Calculated properties

compound & symmetry & case & functional & remark & result \\
\hline
a-LaAlO$_{3}$ & - & one He atom, at one cell's bottleneck, in a ring of 2 Al, 2 La and 4 O atoms, centred 1.83 Å from the nearest atom of the undisturbed glass, closest contact He to O 2.09 Å & PBE0-D3(BJ) on r²SCAN+rVV10 geometries & not checked against measurements; a learned potential made the glass; the top is approximate, as no saddle converged & barrier to permeation (highest point of the easiest path through the glass, relative to the free gas) 1.37 eV; barrier to diffusion (highest point of the easiest path through the glass, relative to the lowest site) 1.20 eV \\
interstitial O near the interface of Hf$_{0.5}$Zr$_{0.5}$O$_{2}$/SiO$_{2}$ on Si(001) & - & 4.6 Å into the amorphous Hf0.5Zr0.5O2 from interface 3, the second interface of SiO2 with Hf0.5Zr0.5O2, bonded to 1 Hf + 2 Zr at charge -2, Fermi level at the VBM of Si, against O2 molecules & HSE06 hybrid DFT & one site in one model; not converged with the cell's size; not checked against measurements & formation energy (charge -2) -2.64 eV \\
sapphire (Al$_{2}$O$_{3}$) & - & $\mathrm{Sc_{Al}}$ defect, spin-polarized, total moment 0 μB at charge state 0 and 1 μB at charge state -1 & HSE06 hybrid DFT & such energies were too low in their lab check & vertical photoionization energy (electron release from charge -1) 1.61 eV; vertical emission energy if radiative (hole capture at charge -1) 6.51 eV \\
β-Ga$_{2}$O$_{3}$ & #12 & $\mathrm{Mo_{Ga}}$ defect, charge +2, spin 1/2, on the Ga site with 6 O at a mean 2.00 Å, about Cs symmetry, nucleus: Mo with 6 O at 1.90 to 2.09 Å, part of the defect and with the most spin & DD-PBE0 on HSE06 geometries & not checked against measurements & quadrupole coupling eQVzz/h of ⁹⁵Mo -4.18 MHz \\
Q³ α-cristobalite SiO$_{2}$(101) surface (4.9 SiOH nm⁻²) & - & band of the rock of CH3 bonded to Al (the higher in wavenumber of 2 such; 3 modes per cell) at the reacting site after the step O-SiMe3* + [AlMe2(OiPr)]2 → O-Al2Me3(OiPr)2* + SiMe4 (earlier: SiMe3(NMe2) binds at O-H and loses NMe2 as HNMe2), 1.6 nm² surface cell & GGA-PBEsol & not checked against measurements; the product may have lower forms; less sure, as it couples to atoms that were held; rough, from few k-points & infrared intensity (per cell, summed over both in-plane directions) 330 km/mol \\
tetragonal TiTaN$_{2}$ (titanium tantalum nitride) & #141 & vacancy-mediated Fe diffusion, atomically ordered alloy, impurity substituting for nitrogen and paired with a vacant nitrogen site & r2SCAN meta-GGA & not checked against measurements; activation energies built on it missed their lab check & migration barrier (along [010]) 2.34 eV; upper bound on the migration barrier (in all three dimensions) 2.40 eV; top of the highest hop in which the guest moves (above the lowest guest-vacancy pair) 1.08 eV \\
Cu$_{2}$O(111) (clean surface) & - & I atom (bonded to Cu of the surface) of reacted SiH2I2 (split into H2ISi (on Cu and O) and I (on Cu)), adsorbed at a surface density of 0.81 × 10¹⁴ per cm² & HSE06 ΔSCF on r²SCAN+rVV10 geometries & its lab check passed, but had no case like this; another termination may be more stable; the surface is metastable, as it has a lower form; includes a rearrangement of the slab; other products may be lower & core-level I 3d5/2 binding energy (from the vacuum level of the adsorbate-free surface, calibrated to one measured line) 624.35 eV \\
Ni atom dissolved interstitially in amorphous InGaZnO$_{4}$ & - & defect charge +3, E$_{F}$ at mid-gap, mean over cells (lowest-energy site in each) & r2SCAN meta-GGA & not checked against measurements; a learned potential made the glass & solution energy (against bulk Ni) -1.16 eV; solution energy (against a free Ni atom) -5.75 eV \\
Ag at the Σ3 (111)[1-10] symmetric tilt grain boundary (coherent twin) in fcc Rh & - & substituting for Rh, 1.33 solute atoms per nm² & PBEsol + Landauer transport & the same calculation in r2SCAN missed its lab check on pure metals' clean boundaries; may not be converged & specific resistance added to the clean boundary's 0.0539 fΩ m²; specific resistance 0.132 fΩ m²; mean electron reflection probability 22.5 %; Landauer conductance per area 1.704 ×10¹⁵ S/m² \\
In$_{0.5}$Ga$_{0.5}$As(110) (clean surface) & - & surface Ga atom (bonded to 3 As, and to F of the adsorbate; 2.7 Å below the adsorbate-free surface's top heavy atom) beside reacted NF3 (split into F2N (on As) and F (on Ga and In)), adsorbed at a surface density of 0.69 × 10¹⁴ per cm² & PBEsol ΔSCF on r²SCAN+rVV10 geometries & its lab check passed, but had no case like this; the alloy is an ordered stand-in; other products may be lower & core-level Ga 2p3/2 binding-energy shift (relative to the substrate's own line) 0.25 eV \\
hydroxylated monoclinic HfO2(-111), with 2.3 terminal OH and 2.3 bridging OH per nm² & - & band of the antisymmetric Hf-O stretch of O bonded to two Hf (one mode per cell) at the reacting site after the step O-H* + Hf(OMe)4 → O-Hf(OMe)3* + MeOH, 1.3 nm² cell & r²SCAN+rVV10 & the product may have lower forms & mean length of the stretching bonds 1.927 Å; Cartesian force constant between the bond's two atoms (along the bond) 21.3 eV/Å²; share of the named motion in the band 70 % \\
thermal atomic layer deposition of molybdenum on Mo(110) from bis(cyclopentadienyl)molybdenum dichloride and then HCOOH & - & doses: 10 Pa for 2 s then 100 Pa for 10 s, with 5 s purges & a mean-field microkinetic model on rev-vdW-DF2 (worse than guessing on published processes) & this model missed its lab check; the precursor already loosens a ligand as it lands; the model has no sink for the precursor's carbon, so any that stays limits growth; saturation is unsure, as dense layers rebuild the surface; no growth of Mo, with solid MoO2 favoured; that may be false, as this functional puts deposition too far uphill & net Mo growth per cycle (400 °C) 0.00 atoms/nm² \\
diamond cubic Si & #227 & ($\mathrm{N_{i}}$ + $\mathrm{As_{Si}}$) complex, spin-polarized, total moment 0 μB at charge state +2 and 1 μB at charge state +1 & r²SCAN + one-dimensional multiphonon theory with HSE06 coupling & one charge is never the lowest (negative U); the pair isn't bound at some charges; one charge would lose its carrier to a band; such values missed their lab check badly, and real capture can be far faster & direct multiphonon capture cross-section at 300 K (hole capture at charge +1) 2.8e-18 cm² \\
cubic NiSi$_{2}$ (nickel silicide) & #225 & $\mathrm{H_{i}}$ defect, at 1 bar H$_{2}$, assuming no compound formation & r²SCAN+rVV10 on rescaled r²SCAN geometries & not checked against measurements & log10 of the solubility in H atoms per host atom (100 °C) -25.7; log10 of the solubility in H atoms per host atom (400 °C) -15.8; log10 of the solubility in H atoms per host atom (800 °C) -10.9 \\
gas-phase reaction WOCl4(AsH3) → WOCl4 + AsH3 & - & - & a collision-limit estimate on PBE0-D3(BJ) & not checked against measurements; at the collision or kT/h limit & log10 of an upper bound on the high-pressure rate constant in s⁻¹ (200 °C) 13.0 \\
substrate-free film of 4 cation layers cut parallel to (110) from crystalline GeO$_{2}$ of the α-PbO$_{2}$ structure type (Pbcn) & - & reference cell for hkl: 4.3 × 5.3 × 4.8 Å, adsorbate loading per face: 3 H$_{2}$O per 33 Å² & r²SCAN+rVV10 & not checked against measurements; some molecules are loosely bound and turn easily; sensitive to the arrangement of H; the k-mesh can miss a band edge & ionisation energy (mean of both faces) 8.00 eV; electron affinity (mean of both faces) 4.64 eV; calculated band gap (counting any surface states) 3.36 eV \\
H transfer to the surface (Si$_{2}$H$_{6}$* → SiH$_{3}$SiH$_{2}$* + H*) on the Si-terminated NbSi$_{2}$(10$\bar{1}$2) slab with a preadsorbed Br layer of 6.5 atoms nm⁻² & - & supercell area of 1.53 nm² & harmonic transition-state theory on rev-vdW-DF2 & this method missed its lab check on clean surfaces' barriers; the surface itself rearranges; the layer rearranges into a higher form than its reference, and a lower one may exist; an adsorbed state may be short-lived; the saddle has no imaginary mode on a rigid slab; DFT didn't follow the whole path & log10 of the backward rate constant in s⁻¹ (300 °C, per site at unit coverages) 4.1 \\
aqueous cleavage of the Si-O bond of Si(OH)3-OAl(OH)3⁻ (a cluster model of a silicate of Al) by HF with H3O⁺ & - & associative mechanism, 3 additional explicit waters, preformed etchant complex at 1 mol/L & ωB97M-V/C-PCM//B3LYP-D4 & this method missed its lab check; includes the metal's uptake of water; the metal may hold too few waters; forms with a further bridge, which can be much lower, were left out & Gibbs energy of the fourth intermediate relative to the separated reactants (adduct, 25 °C) -48.1 kJ/mol; Gibbs energy of the product complex relative to the separated reactants (25 °C) -60.9 kJ/mol \\
pristine Al(111) & - & band of the symmetric Si-C stretch of CH3 bonded to Si (one mode per cell) at the reacting site before the step SiMe3* → SiMe2* + Me* (earlier: SiMe3(NMe2) dissociates at its bond to NMe2), 1.1 nm² surface cell & r²SCAN+rVV10 & such values missed their lab check in r2SCAN+rVV10 & harmonic wavenumber 616 cm-1; harmonic wavenumber with D in place of H 554 cm-1 \\
wurtzite AlN & P63mc & Hf on Al's site next to O on N's site, charge +1, spin 1/2, about C1 symmetry, nucleus: N with 4 Al at 1.88 to 1.90 Å, 3.61 Å from the atom with the most spin & r²SCAN on HSE06 geometries & - & net spin on the atom (in its Voronoi cell) 0.059 electrons \\
acetylacetonate release SiIOC(CH$_{3}$)(CHC(CH$_{3}$)(O))* → acac* + SiI* on mixed Co/Si-terminated CoSi$_{2}$(110) & - & acac: acetylacetonate & r²SCAN+rVV10//rev-vdW-DF2 & not checked against measurements & reaction energy (each species adsorbed separately) -0.28 eV \\
oxygen vacancy (V_O) in amorphous indium gallium oxide with In:Ga = 2:1 & - & Δμ = 0 relative to ½O$_{2}$, E$_{F}$ = CBM, sample 7 with 180 atoms & HSE06 hybrid DFT & a learned potential made the glass; not checked against measurements; corrected for the glass's own relaxation & formation energy at the most stable site (charge +2) 1.33 eV \\
reactant complex (RC) for the ligand-exchange reaction HfHI$_{3}$ + AlH$_{3}$ → HfH$_{2}$I$_{2}$ + AlH$_{2}$I in the gas phase & - & 2S+1 = 1 & PBE0-D3(BJ)//ωB97X-D3(BJ) & not checked against measurements & enthalpy at 298 K relative to the separated reactants -178.0 kJ/mol \\
rhombohedral BaTiO$_{3}$ & - & $\mathrm{La_{Ba}}$ defect, Δμ$_{i}$ = 0 for all elements, relative to the elemental phases & r²SCAN with HSE06 band edges & not checked against measurements & formation energy with Fermi level in mid gap -2.46 eV; most stable charge with Fermi level in mid gap 1 e \\
GaP(110) at zero adsorbate coverage & - & etch step *GaBr + HBr(g) → *GaBr-Br + H (on 1 P), where Br is shared with Ga (HBr splitting its H-Br bond; once the site has reacted with 1 HBr), 1.25 nm² supercell & r²SCAN+rVV10 & not checked against measurements; a barrierless path may exist; a higher saddle may lie on the way; the saddle covers only a later part of the step & activation barrier (from the start of the path) 1.01 eV; transition-state energy (relative to the separated reactants) -0.78 eV \\
Sb$_{2}$Te$_{3}$ & - & Te primary knock-on atom (PKA), Bi2Te3-type, 6 Sb nearest neighbours, 140 atoms, 0 K, lattice fixed at r2SCAN+rVV10, PKA launched about 3° off [11$\bar{2}$0], 45° away from a bonded neighbour, passing 0.2 Å from the Te atom lying 4.3 Å ahead, one run with an 22.6 eV PKA & r²SCAN molecular dynamics & - & kinetic energy of the struck atom (at 78.05 fs) 0.09 eV; kinetic energy of the struck atom (at 116.8 fs) 0.07 eV; kinetic energy of the struck atom (at 177.56 fs) 0.07 eV; kinetic energy of the struck atom (at 267.11 fs) 0.31 eV; kinetic energy of the struck atom (at 394.61 fs) 0.21 eV; kinetic energy of the struck atom (at 589.61 fs) 0.24 eV \\
the gas-phase dissociative ionization e⁻ + PdCpF → PdCp + F⁺ + 2 e⁻ & - & - & CCSD(T)//ωB97X-D3(BJ) & not checked against measurements; a ground state's spin is unsure; a structure keeps a stray imaginary mode & thermochemical threshold energy at 0 K 21.12 eV \\
amorphous In$_{2}$O$_{3}$ & - & H atom (of a hydroxyl; nearest O at 0.971 and 2.35 Å; its O has In at 2.17 Å (which has 6 O), In at 2.21 Å (5 O), In at 2.38 Å (6 O)) at interstitial H (charge +1; as a hydroxyl; nearest metals In at 2.7 Å, In at 2.7 Å, In at 2.7 Å, In at 3.2 Å and In at 3.8 Å) & LAK on r²SCAN geometries & such values missed their lab check, which had only other elements; a learned potential made the glass; the structure isn't a minimum in HSE06 & quadrupole coupling C_Q of ²H 0.287 MHz; field-gradient asymmetry η 0.03 \\
zinc-blende GaAs & - & $\mathrm{Ta_{i}}$ defect, charge +2, spin 3/2, about Td symmetry, nucleus: Ga with 4 As at 2.44 to 2.47 Å, 6.22 Å from the atom with the most spin, mean of 12 alike & DD-PBE0 on HSE06 geometries & - & net spin on the atom (in its Voronoi cell) 0.002 electrons \\
amorphous phase of In-Ga-Zn-O with 3:1:1 cation stoichiometry & - & O atom (bonded to 1 In, 1 Ga and 2 Zn; to 1 In, 1 Ga and 1 Zn without the defect; 2.25 Å from the defect) at an O vacancy holding one H (charge -1; as H on metal; the missing O was bonded to 2 In, 1 Ga and 1 Zn; nearest metals Zn at 2.0 Å, Ga at 2.1 Å, In at 2.3 Å, In at 2.5 Å and In at 3.2 Å) & HSE06 on r²SCAN geometries & such values missed their lab check; a learned potential made the glass; it may ionize in a larger cell; metals trap two of the electrons, and in HSE06 such forms are almost never as stable as charge +1 & quadrupole coupling C_Q of ¹⁷O 3.18 MHz \\
C on O's site near the interface of amorphous Al2O3 on amorphous InGaZn4O7 & - & 1.9 Å into the amorphous InGaZn4O7 from interface 1 & r2SCAN meta-GGA & one site in one model; a metastable level in HSE06; the glass itself may hold the carrier; includes a wider rearrangement of the stack; the same calculation in HSE06 missed its lab check & transition level above valence band of amorphous InGaZn4O7 (+3/+2) 1.25 eV; transition level above valence band of amorphous InGaZn4O7 (+1/0) 1.23 eV; transition level above valence band of amorphous InGaZn4O7 (0/-1) 0.63 eV \\
surface reaction TiI4(ads) + Si(ads) → TiI3(ads) + SiI(ads) on Si/Ti-terminated Ti5Si3(0001) & - & - & r²SCAN+rVV10//rev-vdW-DF2 & this method puts whole depositions too far uphill; run without spin, with rev-vdW-DF2's change with spin added; the program warned about an electronic state & reaction energy (each species adsorbed separately) -0.81 eV \\